Calculated properties

We ran r2SCAN+rVV10 on polar orthorhombic ZrO2 (space group Pca2_1) with 3.12% of the cations replaced by Zn and 3.12% by Mo (zero stress, single Zr30ZnMoO64 SQS, homogeneous polarization switching via the tetragonal phase) and found that its mean distance moved by the anions relative to the cations is 0.560 Å and its average dynamical charge per anion along the switching path is -1.98 e.
We ran r2SCAN+rVV10 on polar orthorhombic (Pca21) Hf0.5Zr0.5O2 with Y on 3.12% of the cation sites and H on 1.56% of the anion sites (stress-free, one quasi-random Zr16Hf15YO63H cell, uniform polarization reversal with oxygen crossing the cation planes, through Pbcm) and found that its mean distance moved by the anions relative to the cations is 0.702 Å and its average dynamical charge per anion along the switching path is -1.99 e.
When polar Pca2₁ Hf0.5Zr0.5O2 containing Lu on 6.25% of cation sites together with compensating O-site vacancies on 1.56% of O sites ((001) film, 0% biaxial strain, Hf15Zr15Lu2O63 SQS cell, homogeneous polarization switching via Pbcm with O crossing the cation planes) is calculated with r2SCAN+rVV10, the mean distance moved by the anions relative to the cations is 0.705 Å and the average dynamical charge per anion along the switching path is -2.02 e.
We ran r2SCAN+rVV10 on Sr-Ti co-doped wurtzite AlN with 4.17% Sr and 4.17% Ti on the cation sites (stress-free, one Al44Sr2Ti2N48 SQS, homogeneous ferroelectric reversal along the path through the layered-hexagonal nonpolar reference) and found that its mean distance moved by the anions relative to the cations is 1.175 Å and its average dynamical charge per anion along the switching path is -2.99 e.
We ran r2SCAN+rVV10 on polar orthorhombic (Pca21) HfO2 with Sc on 6.25% of the cation sites and compensating vacancies on 1.56% of the O sites ((111) film at 0% biaxial strain, one quasi-random Hf30Sc2O63 cell, uniform polarization reversal through the tetragonal structure) and found that its mean distance moved by the anions relative to the cations is 0.543 Å and its average dynamical charge per anion along the switching path is -1.95 e.
We ran r2SCAN+rVV10 on polar orthorhombic (Pca21) Hf0.5Zr0.5O2 with S on 6.25% of the anion sites (stress-free, one quasi-random Hf16Zr16O60S4 cell, uniform polarization reversal with oxygen crossing the cation planes, through Pbcm) and found that its mean distance moved by the anions relative to the cations is 0.559 Å and its average dynamical charge per anion along the switching path is -2.06 e.
We ran r2SCAN+rVV10 on polar Pca2₁ HfO2 containing Mg on 6.25% of cation sites together with compensating O-site vacancies on 3.12% of O sites (biaxially strained (-2%) (111) film, single Hf30Mg2O62 SQS, coherent polarization reversal through the tetragonal structure) (remark: the tetragonal structure is distorted) and found that its mean distance moved by the anions relative to the cations is 0.512 Å and its average dynamical charge per anion along the switching path is -1.96 e.
We ran r2SCAN+rVV10 on Ca-Hf co-doped wurtzite AlN with 8.33% Ca and 8.33% Hf on the cation sites ((0001) epitaxial film, biaxial strain of -3%, alloy modelled by one Al40Ca4Hf4N48 SQS, spatially uniform P reversal passing through hexagonal BN-like layers) and found that its mean distance moved by the anions relative to the cations is 1.281 Å and its average dynamical charge per anion along the switching path is -2.91 e.
When polar Pca2₁ HfO2 containing Al on 12.5% of cation sites together with compensating O-site vacancies on 3.12% of O sites ((001)-oriented film at -2% epitaxial strain, biaxial, one Hf28Al4O62 special quasirandom structure, uniform switching in which polar layers become spacers and vice versa) is calculated with r2SCAN+rVV10 (remark: a more distorted form of the stress-free polar phase is lower), the mean distance moved by the anions relative to the cations is 0.356 Å and the average dynamical charge per anion along the switching path is -2.02 e.
When Ti-alloyed polar Pca2₁ ZrO2 with Ti on 12.5% of cation sites ((111) film, 0% biaxial strain, Zr28Ti4O64 SQS cell, homogeneous polarization switching via Pbcm with O crossing the cation planes) is calculated with r2SCAN+rVV10, the mean distance moved by the anions relative to the cations is 0.728 Å and the average dynamical charge per anion along the switching path is -2.02 e.
When wurtzite AlN with Mg on 16.7% of the cation sites and Ge on 16.7% of the cation sites (stress-free, one quasi-random Al32Mg8Ge8N48 cell, uniform polarization reversal through the layered hexagonal structure) is calculated with r2SCAN+rVV10, the mean distance moved by the anions relative to the cations is 1.199 Å and the average dynamical charge per anion along the switching path is -2.99 e.
When Zn-Sn co-doped wurtzite GaN with 16.7% Zn and 16.7% Sn on the cation sites (stress-free, one Ga32Zn8Sn8N48 SQS, homogeneous ferroelectric reversal along the path through the layered-hexagonal nonpolar reference) is calculated with r2SCAN+rVV10, the mean distance moved by the anions relative to the cations is 1.295 Å and the average dynamical charge per anion along the switching path is -2.97 e.